Simulation summary

| formula | case | theory | remark | net Si growth per cycle (100 °C) [atoms/nm²] | net Ti growth per cycle (100 °C) [atoms/nm²] | net Si growth per cycle (200 °C) [atoms/nm²] | net Ti growth per cycle (200 °C) [atoms/nm²] | net Si growth per cycle (300 °C) [atoms/nm²] | net Ti growth per cycle (300 °C) [atoms/nm²] |
|---|---|---|---|---|---|---|---|---|---|
| thermal ALD of TiSi2 on Si/Ti-terminated C54-TiSi2(131) (axes a < b < c) from Ti(N(CH3)2)4, then Si3H8 | doses: 10 Pa for 2 s then 100 Pa for 10 s, with 5 s purges | a mean-field microkinetic model on rev-vdW-DF2 (worse than guessing on published processes) | this model missed its lab check; the model has no sink for the precursor's carbon, so any that stays limits growth; saturation is unsure, as dense layers rebuild the surface; no growth of TiSi2, with solid C favoured; that may be false, as this functional puts deposition too far uphill | 0.00 | 0.00 | 0.00 | 0.00 | 0.00 | 0.00 |